First-principles data

compound, system, theory, remark, result
otherwise H-passivated Si(111) surface, "reaction SiHCl3(g) → SiCl3* + H* (dissociative adsorption) at two neighbouring top atoms (bare Si and bare Si), 1.15 nm² cell", r²SCAN+rVV10, -, "zero-point energy correction to the activation energy from the adsorbed state -0.07 eV; zero-point vibrational energy (ZPVE) correction to the TS energy, relative to the separated reactants -0.07 eV; zero-point correction to E_ads before reaction 0.00 eV; zero-point energy correction to the reaction energy from the separated reactants to the product 0.01 eV"
(101) face of low cristobalite (SiO2) bearing 4.9 F atoms per nm², "etch step (*O)3SiF + COF2(g) → (*O)2SiF2 + *OCOF (COF2 breaking the Si-O back bond), 1.63 nm² cell", r²SCAN+rVV10, -, ZPE correction to the activation energy from the adsorbed state -0.01 eV; zero-point vibrational energy (ZPVE) contribution to the transition state energy relative to isolated reactants 0.00 eV; ΔZPE for reactant adsorption 0.02 eV; ZPE correction to the reaction energy (separated reactants → product) 0.04 eV
H-terminated Ge(100)-(2×1) with one H per dimer atom, "reaction Ge-H* + HfCl4 → Ge-Cl* + HfHCl3 (ligand's swap with surface hydrogen), 1.28 nm² cell", r²SCAN+rVV10, -, "zero-point energy correction to the activation energy from the adsorbed state -0.02 eV; zero-point vibrational energy (ZPVE) correction to the TS energy, relative to the separated reactants -0.01 eV; zero-point correction to E_ads before reaction 0.01 eV; difference in zero-point energy between the separated products and the separated reactants (products minus reactants) -0.03 eV"
Si0.5Ge0.5(100)-2×1 capped with one H per dimer atom, "etch step (*Ge)(*Si)SiF2 + HF(g) + H2O(g) → (*Si)SiF3 + *GeH + H2O(g) (HF breaking the Si-Ge back bond, with H2O as the proton's relay; once the site has reacted with 1 HF), at a site where one Si atom starts bonded to F at 1.60, F at 1.60, Si at 2.35, Ge at 2.38 Å, 1.22 nm² cell", r²SCAN+rVV10, one random arrangement of the alloy, "zero-point correction to the activation barrier from the adsorbed state -0.05 eV; ZPE correction to ETS (referenced to separated reactants) 0.11 eV; ΔZPE of co-adsorption of both reactants, pre-reaction 0.17 eV; reaction ZPE change, ΔZPE_rxn (separated products minus separated reactants) 0.03 eV"